Calculated properties

[optB86b-vdW on r2SCAN geometries] RhAl (rhodium aluminide) (No. 221), zinc diffusion via vacancies, on the Al sublattice, in a pair with one Al vacancy (remark: not checked against measurements): Eb(solute–vacancy), with Eb > 0 for attraction = -0.07 eV
[PBEsol on HSE06 geometries] 4H-silicon carbide, chlorine-on-carbon substitution complexed with an aluminum-on-silicon substitution (ClC–AlSi), 4H polytype, charge -1, spin 1/2, on the hexagonal site of C and the quasi-cubic site of Si, about C1 symmetry, nucleus: Si with 4 C at 1.88 to 1.90 Å and 1 Si at 2.63 Å, 2.63 Å from the atom with the most spin (remark: the isotropic part lacks core polarization): ²⁹Si a_iso = -16.7 MHz, anisotropic part b of the silicon-29 hyperfine interaction (where A∥ = a + 2b) = -1.46 MHz